Calculated properties

CuPt-ordered InP0.5As0.5, As_P⁰ center, supercell of 28 atoms
functional: PBE
average outward breathing displacement of the defect's nearest neighbours: 0.066 angstrom
maximum displacement of a host atom from its unrelaxed position: 0.067 angstrom

MgSiO3 (11-20) in R3c, t_film = 4.9 Å
functional: PBE
E_vac − E_CBM: 3.05 eV

ordered In0.5Ga0.5AlO3 in Cm
functional: PBEsol
conduction-band effective mass: 0.29 m_e

Sn4As3 in R-3m
functional: LDA
remark: doubtful: it includes the strain energy of another functional's geometry
formation energy: -0.03 eV per atom

NiCoSi4 (11-20) in R-3m, t_film = 5.7 Å
functional: PBE
remark: doubtful
near-Fermi-level density of states (DOS, window half-width ≈ 0.2 eV): 0.588 states/eV per atom

InAlN2 in I-42d, (110) surface, 8.3 Å film
functional: rev-vdW-DF2
ionization potential (IP): 5.43 eV

ordered Mg0.5Zn0.5SiO3 in R3
functional: revPBE+D3
conduction-band effective mass: 0.35 m_e

SnSi5 in P3m1, neutral Si vacancy (site 5 of 5), 24-atom cell
functional: PBEsol
average outward breathing displacement of the defect's nearest neighbours: -0.492 angstrom
maximum displacement of a host atom from its unrelaxed position: 1.361 angstrom

LuThAl6 in P-6m2, He_i⁰ center, supercell of 24 atoms
functional: r2SCAN+SOC
near-Fermi-level density of states (DOS, window half-width ≈ 0.4 eV): 0.342 states/eV per atom

Ni3IrGe2Si2 (100) in I4mm, t_film = 9.3 Å
functional: PBE
mean nearest-neighbour distance: 2.366 angstrom
vertical distance between the film's topmost and bottommost nuclei: 7.374 angstrom
shortest interatomic distance d_min: 2.305 angstrom

cubic ZnTe (110), t_film = 17.5 Å
functional: Stillinger-Weber (force field)
E_surf: 0.72 J m-2
measured: surface energy = 0.56 J/m² ((110) face, fracture energy, fracture experiments)

LiAg2Ge, (110) film, with a thickness of about 9 Å
functional: PBE
lattice parameter a: 4.547 angstrom
cell parameter along the b axis: 6.430 angstrom
mean nearest-neighbour distance: 2.736 angstrom
height difference Δz between the highest and lowest atoms: 7.074 angstrom

KCrAs2S7 in C2, Br_S center (site 1 of 4), substitution level 1/21
functional: PBEsol
net spin magnetisation per cell: 8 Bohr magnetons
largest single-site spin moment (m_max): 2.606 Bohr magnetons

Hf2ZrNb2S10 in Cm, sheet, 1 layer
functional: r2SCAN+D3(BJ)
electron work function: 5.81 eV

ordered Zr0.75Ti0.25N in Pm-3m
functional: PBEsol
near-Fermi-level density of states (DOS, window half-width ≈ 0.4 eV): 0.372 states/eV per atom

AgZr2 (001) in I4/mmm, t_film = 18.2 Å
functional: PBE
near-Fermi-level density of states (DOS, window half-width ≈ 0.2 eV): 1.098 states/eV per atom